Computed values

[PBEsol] rhombohedral Zr₆NO (space group #148), neutral N vacancy defect (Vac_{N}), supercell of 32 atoms: density of states within about 0.4 eV of the Fermi energy = 0.711 states/eV per atom
[HSEsol] Ca2NbNi3As4 (space group C222), La substituting for Ca, 1 in 6: density of states within about 0.4 eV of the Fermi energy = 0.354 states/eV per atom
[HISS] orthorhombic Nb₁₃W₃ (space group #38), neutral Nb vacancy defect (Vac_{Nb}) (site 6 of 7), supercell of 32 atoms: density of states within about 0.4 eV of the Fermi energy = 0.906 states/eV per atom
[BEEF-vdW] hexagonal CaPt₃Al₂ (space group #191), neutral Ca self-interstitial (Caᵢ), supercell of 36 atoms: density of states within about 0.4 eV of the Fermi energy = 0.297 states/eV per atom
[r2SCAN] tetragonal BaPd₂PAs (space group #139), neutral As vacancy defect (Vac_{As}), supercell of 30 atoms: density of states within about 0.4 eV of the Fermi energy = 0.357 states/eV per atom
[PBEsol] rhombohedral FeCo₃ (space group #166), neutral Co vacancy defect (Vac_{Co}) (next to 12 Co), supercell of 36 atoms: density of states within about 0.4 eV of the Fermi energy = 1.257 states/eV per atom, spin polarisation near the Fermi level = -39.57 %, total spin magnetic moment of the cell = 62.96 μB, largest local magnetic moment (spin contribution) = 2.254 μB
[HSE06] orthorhombic TaNb₃W₄ (space group #47): density of states within about 0.4 eV of the Fermi energy = 0.629 states/eV per atom
[r²SCAN+SOC] trigonal HfTiGe (space group #157), Zr at the Hf position (Zr_{Hf}), 1/9 substitution: density of states within about 0.4 eV of the Fermi energy = 0.583 states/eV per atom
[optPBE-vdW] monoclinic Sc₆Ge₂PS₃ (space group #12), neutral S-on-Ge antisite defect (S_{Ge}), supercell of 36 atoms: density of states within about 0.4 eV of the Fermi energy = 0.319 states/eV per atom
[r²SCAN+SOC] tetragonal Zr₅Zn (space group #123), In at the Zn position (In_{Zn}), x_In = 25%: density of states within about 0.4 eV of the Fermi energy = 1.119 states/eV per atom
[PBEsol] tetragonal Pt₅AlSn (space group #123), neutral Sn-on-Pt antisite defect (Sn_{Pt}) (12-fold site), supercell of 28 atoms: density of states within about 0.4 eV of the Fermi energy = 0.263 states/eV per atom
[HSE06] tetragonal Mg₁₄InBi (space group #123), neutral In-on-Mg antisite defect (In_{Mg}) (site 3 of 5), supercell of 32 atoms: density of states within about 0.4 eV of the Fermi energy = 0.366 states/eV per atom
[r2SCAN] tetragonal V₇Ir (space group #139), Ti at the vanadium position (Ti_{V}) (site 2 of 3), 1/28 substitution: density of states within about 0.4 eV of the Fermi energy = 1.009 states/eV per atom
[revTPSS] monoclinic Y₄SiPTe₂ (space group #10): density of states within about 0.4 eV of the Fermi energy = 0.280 states/eV per atom
[LDA] triclinic Cu₂C₃S₃ (space group #2), Ru at the Cu position (Ru_{Cu}) (site 1 of 3), 1/8 substitution: density of states within about 0.4 eV of the Fermi energy = 0.279 states/eV per atom, spin polarisation near the Fermi level = -6.66 %, total spin magnetic moment of the cell = 1.006 μB, largest local magnetic moment (spin contribution) = 0.693 μB
[r2SCAN] TiRh2Si (space group I4/mmm), neutral Ti vacancy, 32-atom cell: density of states within about 0.4 eV of the Fermi energy = 0.344 states/eV per atom
[PBEsol] Nb₂AlC MAX phase, Lu at the Nb position (Lu_{Nb}), 1/16 substitution: density of states within about 0.4 eV of the Fermi energy = 0.363 states/eV per atom
[optB88-vdW] cubic MgRh₂ (space group #227), Pb at the Mg position (Pb_{Mg}), x_Pb = 6.25%: density of states within about 0.4 eV of the Fermi energy = 1.080 states/eV per atom
[HSE12s] triclinic PtFe₅ (space group #2) (remark: doubtful: the cell isn't fully relaxed): density of states within about 0.4 eV of the Fermi energy = 0.299 states/eV per atom, spin polarisation near the Fermi level = -21.67 %, largest local magnetic moment (spin contribution) = 3.431 μB
[PBEsol] cubic CaRhP (space group #198), S at the P position (S_{P}), 1/8 substitution: density of states within about 0.4 eV of the Fermi energy = 0.321 states/eV per atom
[PBEsol] HfPd2In (space group P4/mmm), neutral In-on-Pd antisite, 32-atom cell: density of states within about 0.4 eV of the Fermi energy = 0.442 states/eV per atom
[PBEsol] InGa4AsSb4 (space group R3m), neutral Ga interstitial, 30-atom cell: density of states within about 0.4 eV of the Fermi energy = 0.161 states/eV per atom
[HSE06] orthorhombic NaSrTa₂O₆ (space group #65), neutral O vacancy defect (Vac_{O}) (site 3 of 3), supercell of 30 atoms (remark: doubtful: a label or description may not fit the structure that was computed): density of states within about 0.4 eV of the Fermi energy = 0.186 states/eV per atom
[PBEsol] triclinic PtInF₆ (space group #2), neutral In vacancy defect (Vac_{In}), supercell of 32 atoms: density of states within about 0.4 eV of the Fermi energy = 0.200 states/eV per atom